Simulation summary

| compound | space group | system | functional | calculated band gap [eV] |
|---|---|---|---|---|
| vacancy-ordered double perovskite K2TiCl6 | - | - | LDA | 1.85 |
| Ca4CI4 | I4/mmm | at 3 gigapascals | r2SCAN | 0.29 |
| AlB2N3 | C2/m | at 1 gigapascals | r²SCAN+rVV10 | 3.44 |
| Mg2ZnO3 | I4/mmm | +1.5% [001]/[110] shear strain | LDA | 2.28 |